First-principles data

With DFT-PBEsol, we obtain for Zn substituting for Al in Al2Cu (P-3m1) (5.56% Zn) a mean density of states in a window of roughly ±0.4 eV centred on EF of 0.275 states/eV per atom. Calculations on a (110) slab of PtGe2 (Pnnm) (12.7 Å thick film) with DFT-PBEsol yield a work function φ of 4.37 eV. With PBEsol+D3(BJ), we obtain for an O dopant on a N site (O_N) in Al3GaN4 (P-43m) (substituted fraction x = 1/16) (remark: doubtful: it includes the strain energy of another functional's geometry) a substitution energy of -0.63 eV. Calculations on a Cl dopant on a S site (Cl_S) in a sheet of TiHfS2Se2 (substituted fraction x = 1/12) with DFT-r2SCAN yield a work function φ of 5.31 eV. Calculations on an atomically thin sheet of SbAsP2 (P1) (2-layer-thick film) with PBE+D3(BJ) (remark: doubtful) yield an ionization energy of 3.70 eV. Calculations on TiGeO4 (Cmmm) with HSEsol yield a calculated widest band gap in the vicinity of the Fermi level of 2.836 eV and a calculated ε(lowest unoccupied) − ε(highest occupied) of 2.836 eV. With DFT-PBE, we obtain for a (001)-cut slab of BiSn (≈10 Å thick, Sn → Zn substitution at the outermost Sn sites) (remark: doubtful) a mean density of states in a window of roughly ±0.2 eV centred on EF of 0.561 states/eV per atom. Calculations on Ba4S3O (Pm-3m) with DFT-PBEsol yield a reciprocal of the direction-averaged inverse hole effective mass of 1.201 m0, a polycrystalline shear modulus in the Voigt-Reuss-Hill approximation of 27.93 GPa, a Young's modulus (Voigt–Reuss–Hill average) of 70.64 GPa, a highest Gamma-point phonon wavenumber of the calculated cell of 193.3 cm⁻¹, a polycrystalline Poisson's ratio ν (Hill average) of 0.265 and a longitudinal sound speed in the polycrystalline material of 4.329 km/s. With DFT (LDA), we obtain for Mn2AsPO8 (Amm2) a total magnetic moment per atom of 0.67 μB per atom. With MACE-MPA-0 (machine-learned potential), we obtain for a (11-20) slab of wurtzite GaAs (12.0 Å thick film) an E_surf of 0.52 J m-2. Experiment gives GaAs (F-43m) a surface energy of 0.87 J/m² ((110) face, fracture energy, fracture experiments). Calculations on a (10-11) slab of GeSb2Te4 (R-3m) (11.0 Å thick film) with DFT-PBEsol yield a mean nearest-neighbour distance of 2.824 Å, a film thickness measured between the outermost atomic centers of 10.89 Å and a separation of the closest pair of atoms of 2.707 Å. Calculations on Ga3AlCd2Se8 (C2) with DFT-r2SCAN yield a formation energy of -0.80 eV atom⁻¹. Calculations on an atomically thin sheet of Y2Te2S with DFT-PBE yield a CBM depth below vacuum of 4.97 eV. With SCAN, we obtain for a (100) slab of AlGaAs2 (Pmn21) (4.0 Å thick film) an ionization energy of 5.67 eV. Calculations on ZrTiB4 (Immm) with DFT-PBE yield a crystal density of 5.314 g/cm^3, a mean nearest-neighbour distance of 2.014 Å, a lattice parameter a of 3.107 Å, a b lattice parameter of 5.378 Å, a unit-cell parameter c of 6.821 Å and an average nearest-neighbor distance around Ti (CN = 12) of 2.471 Å. With DFT (LDA), we obtain for a Sb dopant on a Te site (Sb_Te) (site 2 of 2) in Zn3Cd2S3Te2 (R3m) (substituted fraction x = 1/8) (remark: doubtful: the moment doesn't fit the electron count, so bands are partly filled on this k-mesh) a M_tot per cell of 0.556 Bohr magnetons and a largest atomic spin magnetic moment of 0.240 Bohr magnetons.